Calculated properties

a free-standing (111) film of 5 cation layers cut from monoclinic (P21/c) ZrO2, with 4 H2O taken up on each face per 49 Å² cell | r2SCAN+rVV10 (remark: not checked against measurements) | surface stress σ_s parallel to the 7.33 Å side of the cell (+ tensile, − compressive): 1.25 N/m | surface stress τ transverse to the 7.33 Å unit-cell edge (τ > 0 tensile): -0.61 N/m | absolute value of the shear surface stress τ_xy with x parallel to the 7.33 Å lattice vector: 0.39 N/m